Simulation summary

[LAK on r2SCAN geometries] amorphous In-Ga-Zn-O (In:Ga:Zn = 1:1:4), O atom (bonded to 4 Zn; 3.73 Å from the defect) at an O vacancy (charge 0; the missing O was bonded to 1 Ga and 2 Zn; nearest metals Ga at 1.5 Å, Zn at 1.7 Å, Zn at 2.2 Å, Zn at 3.1 Å and Zn at 3.2 Å) (remark: such values missed their lab check; a learned potential made the glass): quadrupole coupling C_Q of ¹⁷O = -2.17 MHz
[r2SCAN with semicore states] amorphous In-Ga-Zn-O (In:Ga:Zn = 2:3:1), O atom (bonded to 2 In, 1 Ga and 1 Zn at 1.92 to 2.36 Å), defect-free, melt-quenched sample 6 (remark: such values missed their lab check; a learned potential made the glass; the sign means little, as η is near 1): quadrupole coupling C_Q of ¹⁷O = 1.32 MHz
[LAK on r2SCAN geometries] amorphous Ga-Zn mixed oxide with a molar Ga-to-Zn ratio of 1:1, O atom (bonded to 1 Ga and 3 Zn; 3.43 Å from the defect) at interstitial H (charge -1; as H on metal; nearest metals Zn at 1.7 Å, Zn at 1.7 Å, Ga at 2.6 Å, Ga at 3.0 Å and Zn at 3.4 Å) (remark: such values missed their lab check; a learned potential made the glass; the structure isn't a minimum in HSE06; usually not the lowest form at this charge): quadrupole coupling C_Q of ¹⁷O = 2.96 MHz
[LAK on r2SCAN geometries] amorphous In-Ga mixed oxide with a molar In-to-Ga ratio of 1:5, O atom (bonded to 1 In and 2 Ga; 2.80 Å from the defect) at an O vacancy holding one H (charge +1; as H on metal; the missing O was bonded to 1 In and 2 Ga; nearest metals Ga at 1.7 Å, In at 2.2 Å, Ga at 2.8 Å, Ga at 3.0 Å and Ga at 3.3 Å) (remark: such values missed their lab check; a learned potential made the glass; includes a lasting rearrangement of the glass): quadrupole coupling C_Q of ¹⁷O = 2.41 MHz
[HSE06 on r2SCAN geometries] amorphous Ga-Zn mixed oxide with a molar Ga-to-Zn ratio of 1:5, O atom (of a hydroxyl; neighbours Zn at 1.98 Å (which has 4 O), Zn at 2.07 Å (5 O), Zn at 2.40 Å (5 O); H at 0.977 Å; 0.98 Å from the defect) at interstitial H (charge +1; as a hydroxyl; nearest metals Zn at 2.4 Å, Zn at 2.5 Å, Zn at 2.6 Å, Zn at 2.8 Å and Zn at 2.8 Å) (remark: such values missed their lab check; a learned potential made the glass; the sign means little, as η is near 1): quadrupole coupling C_Q of ¹⁷O = 5.33 MHz, field-gradient asymmetry η = 0.97
[r2SCAN with semicore states] amorphous In-Ga mixed oxide with a molar In-to-Ga ratio of 3:1, O atom (bonded to 2 In and 1 Ga at 1.85 to 2.16 Å), defect-free, melt-quenched sample 6 (remark: such values missed their lab check; a learned potential made the glass): quadrupole coupling C_Q of ¹⁷O = 5.05 MHz
[DFT (r2SCAN)] amorphous In-Zn mixed oxide with a molar In-to-Zn ratio of 2:1, O atom (bonded to 2 In and 1 Zn; 3.35 Å from the defect) at interstitial H (charge -1; as a hydroxyl; nearest metals In at 2.4 Å, In at 2.5 Å, Zn at 2.6 Å, In at 2.7 Å and In at 2.8 Å) (remark: such values missed their lab check; a learned potential made the glass; it may ionize in a larger cell; metals trap two of the electrons, and in HSE06 such forms are almost never as stable as charge +1; includes a lasting rearrangement of the glass; the sign means little, as η is near 1): quadrupole coupling C_Q of ¹⁷O = -4.19 MHz, field-gradient asymmetry η = 0.94
[HSE06 on r2SCAN geometries] amorphous In-Ga-Zn-O (In:Ga:Zn = 3:1:1), O atom (bonded to 2 In, 1 Ga and 1 Zn; 2.35 Å from the defect) at an O vacancy holding one H (charge -1; as H on metal; the missing O was bonded to 3 In and 1 Ga; nearest metals Ga at 1.6 Å, In at 1.8 Å, In at 2.3 Å, In at 2.7 Å and In at 3.4 Å) (remark: such values missed their lab check; a learned potential made the glass; metals trap two of the electrons, and in HSE06 such forms are almost never as stable as charge +1): quadrupole coupling C_Q of ¹⁷O = 1.80 MHz
[HSE06 on r2SCAN geometries] amorphous In-Ga mixed oxide with a molar In-to-Ga ratio of 1:1, O atom (bonded to 2 In and 2 Ga; to 2 In and 1 Ga without the defect; 3.85 Å from the defect) at interstitial H (charge -1; as H on metal; nearest metals Ga at 1.8 Å, In at 1.9 Å, In at 3.0 Å, In at 3.6 Å and In at 3.7 Å) (remark: such values missed their lab check; a learned potential made the glass; usually not the lowest form at this charge; includes a lasting rearrangement of the glass): quadrupole coupling C_Q of ¹⁷O = -1.26 MHz
[HSE06 on r2SCAN geometries] amorphous In-Ga-Zn oxide (In:Ga:Zn = 2:1:2), O atom (bonded to 2 In and 2 Ga; 3.39 Å from the defect) at an O vacancy with one H 3.5 Å away (charge -1; as H on metal; the missing O was bonded to 2 In and 1 Zn; the metals nearest to the vacant site are In at 1.6 Å, Zn at 1.7 Å, Zn at 1.8 Å, In at 3.6 Å and Zn at 4.0 Å) (remark: such values missed their lab check; a learned potential made the glass; metals trap two of the electrons, and in HSE06 such forms are almost never as stable as charge +1): quadrupole coupling C_Q of ¹⁷O = 1.78 MHz
[LAK on r2SCAN geometries] amorphous In-Ga-Zn-O (In:Ga:Zn = 3:2:1), O atom (bonded to 2 In, 1 Ga and 1 Zn; 3.77 Å from the defect) at an O vacancy with one H 2.9 Å away (charge -1; as H on metal; the missing O was bonded to 1 In, 1 Ga and 2 Zn; the metals nearest to the vacant site are Ga at 1.7 Å, In at 1.9 Å, Zn at 2.2 Å, Zn at 2.3 Å and In at 3.6 Å) (remark: such values missed their lab check; a learned potential made the glass; it may ionize in a larger cell; metals trap two of the electrons, and in HSE06 such forms are almost never as stable as charge +1): quadrupole coupling C_Q of ¹⁷O = -2.75 MHz
[LAK on r2SCAN geometries] amorphous In-Ga oxide (In:Ga = 1:2), O atom (bonded to 1 In and 2 Ga at 1.82 to 2.19 Å), defect-free, quenched sample 4 (remark: such values missed their lab check; a learned potential made the glass): quadrupole coupling C_Q of ¹⁷O = 5.75 MHz
[HSE06 on r2SCAN geometries] amorphous In-Zn mixed oxide with a molar In-to-Zn ratio of 5:1, O atom (neighbours Zn at 1.97 Å (which has 4 O), In at 2.07 Å (6 O), In at 2.14 Å (5 O); 2.97 Å from the defect) at interstitial H (charge -1; as H on metal; nearest metals In at 1.8 Å, In at 1.9 Å, In at 3.0 Å, In at 3.5 Å and Zn at 3.6 Å) (remark: such values missed their lab check; a learned potential made the glass; usually not the lowest form at this charge): quadrupole coupling C_Q of ¹⁷O = 3.06 MHz, field-gradient asymmetry η = 0.14
[DFT (r2SCAN)] amorphous In-Ga-Zn oxide (In:Ga:Zn = 1:4:1), O atom (bonded to 2 Ga and 1 Zn; 3.10 Å from the defect) at an O vacancy (charge 0; the missing O was bonded to 1 In, 1 Ga and 1 Zn; nearest metals Ga at 1.5 Å, In at 1.6 Å, Zn at 2.2 Å, Ga at 3.3 Å and Ga at 3.6 Å) (remark: such values missed their lab check; a learned potential made the glass): quadrupole coupling C_Q of ¹⁷O = 6.16 MHz, field-gradient asymmetry η = 0.41
[LAK on r2SCAN geometries] amorphous In-Zn mixed oxide with a molar In-to-Zn ratio of 1:1, O atom (bonded to 2 In and 2 Zn; 2.82 Å from the defect) at an O vacancy (charge 0; the missing O was bonded to 1 In and 3 Zn; nearest metals In at 1.5 Å, Zn at 1.9 Å, Zn at 2.2 Å, Zn at 2.9 Å and Zn at 3.3 Å) (remark: such values missed their lab check; a learned potential made the glass): quadrupole coupling C_Q of ¹⁷O = -1.23 MHz
[DFT (r2SCAN)] amorphous In-Ga-Zn-O (In:Ga:Zn = 3:1:2), O atom (bonded to 3 In and 1 Ga; 3.62 Å from the defect) at interstitial H (charge +1; as a hydroxyl; nearest metals Ga at 2.3 Å, In at 2.7 Å, In at 2.7 Å, In at 2.9 Å and In at 2.9 Å) (remark: such values missed their lab check; a learned potential made the glass; includes a lasting rearrangement of the glass): quadrupole coupling C_Q of ¹⁷O = 1.66 MHz, field-gradient asymmetry η = 0.70
[LAK on r2SCAN geometries] amorphous Ga-Zn oxide (Ga:Zn = 2:1), O atom (bonded to 1 Ga and 3 Zn; 3.75 Å from the defect) at an O vacancy (charge +2; the missing O was bonded to 2 Ga and 1 Zn; nearest metals Ga at 2.0 Å, Ga at 2.4 Å, Zn at 2.9 Å, Ga at 3.0 Å and Zn at 3.7 Å) (remark: such values missed their lab check; a learned potential made the glass; includes a lasting rearrangement of the glass): quadrupole coupling C_Q of ¹⁷O = 2.69 MHz
[HSE06 on r2SCAN geometries] a-InGaZnO4 cooled at a rate of 270 × 10¹² K/s, O atom (bonded to 1 In, 1 Ga and 2 Zn; 3.99 Å from the defect) at an O vacancy (charge +2; the missing O was bonded to 1 In, 1 Ga and 1 Zn; nearest metals Zn at 1.9 Å, In at 2.2 Å, Zn at 2.5 Å, Ga at 3.1 Å and Zn at 3.4 Å) (remark: such values missed their lab check; a learned potential made the glass; includes a lasting rearrangement of the glass): quadrupole coupling C_Q of ¹⁷O = 3.52 MHz
[LAK on r2SCAN geometries] amorphous In-Ga-Zn-O (In:Ga:Zn = 2:1:1), O atom (bonded to 3 In and 1 Zn; 2.52 Å from the defect) at interstitial H (charge +1; as a hydroxyl; nearest metals Zn at 2.5 Å, In at 2.5 Å, Ga at 2.7 Å, In at 2.7 Å and In at 2.9 Å) (remark: such values missed their lab check; a learned potential made the glass; includes a lasting rearrangement of the glass): quadrupole coupling C_Q of ¹⁷O = 1.67 MHz
[LAK on r2SCAN geometries] amorphous Ga-Zn mixed oxide with a molar Ga-to-Zn ratio of 1:2, O atom (bonded to 2 Ga and 1 Zn at 1.83 to 2.04 Å), defect-free, melt-quenched sample 4 (remark: such values missed their lab check; a learned potential made the glass; the sign means little, as η is near 1): quadrupole coupling C_Q of ¹⁷O = -4.19 MHz
[LAK on r2SCAN geometries] amorphous Ga-Zn mixed oxide with a molar Ga-to-Zn ratio of 5:1, O atom (bonded to 2 Ga and 1 Zn at 1.81 to 2.27 Å), defect-free, melt-quenched sample 6 (remark: such values missed their lab check; a learned potential made the glass; the sign means little, as η is near 1): quadrupole coupling C_Q of ¹⁷O = -3.44 MHz
[LAK on r2SCAN geometries] amorphous In-Zn mixed oxide with a molar In-to-Zn ratio of 1:2, O atom (bonded to 2 In and 2 Zn at 1.96 to 2.16 Å), defect-free, melt-quenched sample 3 (remark: such values missed their lab check; a learned potential made the glass): quadrupole coupling C_Q of ¹⁷O = 1.71 MHz
[DFT (r2SCAN)] amorphous-phase Ga2O3, O atom (bonded to 3 Ga; 2.95 Å from the defect) at an O vacancy holding one H (charge +1; as H on metal; the missing O was bonded to 3 Ga; nearest metals Ga at 1.7 Å, Ga at 2.1 Å, Ga at 2.3 Å, Ga at 3.3 Å and Ga at 3.3 Å) (remark: such values missed their lab check; a learned potential made the glass): quadrupole coupling C_Q of ¹⁷O = 5.98 MHz, field-gradient asymmetry η = 0.15
[DFT (r2SCAN)] amorphous In-Ga-Zn oxide (In:Ga:Zn = 4:1:1), O atom (bonded to 2 In and 1 Ga; 3.57 Å from the defect) at an O vacancy holding one H (charge -1; as H on metal; the missing O was bonded to 2 In, 1 Ga and 1 Zn; nearest metals In at 1.7 Å, Ga at 1.8 Å, Zn at 2.3 Å, In at 2.5 Å and Zn at 3.8 Å) (remark: such values missed their lab check; a learned potential made the glass; metals trap two of the electrons, and in HSE06 such forms are almost never as stable as charge +1): quadrupole coupling C_Q of ¹⁷O = 4.73 MHz, field-gradient asymmetry η = 0.64
[LAK on r2SCAN geometries] amorphous In-Ga-Zn-O (In:Ga:Zn = 10:1:1), O atom (bonded to 2 In and 1 Zn; 2.89 Å from the defect) at an O vacancy with one H 2.6 Å away (charge -1; as H on metal; the missing O was bonded to 3 In; the metals nearest to the vacant site are In at 1.9 Å, In at 2.2 Å, In at 2.3 Å, In at 2.9 Å and Zn at 3.2 Å) (remark: such values missed their lab check; a learned potential made the glass; it may ionize in a larger cell; metals trap two of the electrons, and in HSE06 such forms are almost never as stable as charge +1): quadrupole coupling C_Q of ¹⁷O = 4.47 MHz
[LAK on r2SCAN geometries] amorphous In2O3, O atom (bonded to 4 In; 3.10 Å from the defect) at an O vacancy holding one H (charge +1; as H on metal; the missing O was bonded to 4 In; nearest metals In at 2.0 Å, In at 2.4 Å, In at 2.5 Å, In at 2.6 Å and In at 3.4 Å) (remark: such values missed their lab check; a learned potential made the glass): quadrupole coupling C_Q of ¹⁷O = -1.61 MHz
[HSE06 on r2SCAN geometries] amorphous In-Ga-Zn-O (In:Ga:Zn = 2:1:3), O atom (bonded to 1 In and 3 Zn; to 4 Zn without the defect; 2.99 Å from the defect) at an O vacancy holding one H (charge -1; as H on metal; the missing O was bonded to 1 Ga and 3 Zn; nearest metals Ga at 1.8 Å, Zn at 1.9 Å, Zn at 2.5 Å, Zn at 2.9 Å and Zn at 3.3 Å) (remark: such values missed their lab check; a learned potential made the glass; it may ionize in a larger cell; metals trap two of the electrons, and in HSE06 such forms are almost never as stable as charge +1): quadrupole coupling C_Q of ¹⁷O = -2.82 MHz
[HSE06 on r2SCAN geometries] amorphous In-Ga-Zn-O (In:Ga:Zn = 1:1:2), O atom (bonded to 1 In, 1 Ga and 2 Zn; 3.01 Å from the defect) at an O vacancy with one H 4.8 Å away (charge -1; as H on metal; the missing O was bonded to 1 In and 2 Zn; the metals nearest to the vacant site are In at 1.4 Å, Zn at 2.0 Å, Zn at 2.5 Å, Zn at 3.1 Å and Zn at 3.3 Å) (remark: such values missed their lab check; a learned potential made the glass; metals trap two of the electrons, and in HSE06 such forms are almost never as stable as charge +1): quadrupole coupling C_Q of ¹⁷O = -2.76 MHz
[LAK on r2SCAN geometries] amorphous In-Zn mixed oxide with a molar In-to-Zn ratio of 1:5, O atom (bonded to 1 In and 3 Zn at 1.94 to 2.17 Å), defect-free, melt-quenched sample 4 (remark: such values missed their lab check; a learned potential made the glass; the sign means little, as η is near 1): quadrupole coupling C_Q of ¹⁷O = 2.49 MHz
[DFT (r2SCAN)] amorphous In-Ga-Zn-O (In:Ga:Zn = 1:3:6), O atom (bonded to 2 Ga and 1 Zn; 3.05 Å from the defect) at an O vacancy (charge 0; the missing O was bonded to 1 Ga and 3 Zn; nearest metals Ga at 1.4 Å, Zn at 1.7 Å, Zn at 1.8 Å, Zn at 2.5 Å and Zn at 3.5 Å) (remark: such values missed their lab check; a learned potential made the glass): quadrupole coupling C_Q of ¹⁷O = 4.07 MHz, field-gradient asymmetry η = 0.42
[LAK on r2SCAN geometries] amorphous In-Ga-Zn oxide (In:Ga:Zn = 1:3:2), O atom (bonded to 2 Ga and 1 Zn; 2.25 Å from the defect) at interstitial H (charge +1; as a hydroxyl; nearest metals Ga at 2.4 Å, Zn at 2.6 Å, In at 3.0 Å, Ga at 3.1 Å and Zn at 3.3 Å) (remark: such values missed their lab check; a learned potential made the glass): quadrupole coupling C_Q of ¹⁷O = 5.22 MHz
[DFT (r2SCAN)] amorphous In-Ga mixed oxide with a molar In-to-Ga ratio of 2:1, O atom (neighbours In at 2.12 Å (which has 5 O), In at 2.13 Å (5 O), Ga at 2.20 Å (5 O), In at 2.38 Å (6 O); 2.22 Å from the defect) at an O vacancy (charge +2; the missing O was bonded to 4 In; nearest metals In at 2.2 Å, In at 2.3 Å, In at 2.3 Å, In at 2.5 Å and In at 3.6 Å) (remark: such values missed their lab check; a learned potential made the glass): quadrupole coupling C_Q of ¹⁷O = -2.90 MHz, field-gradient asymmetry η = 0.45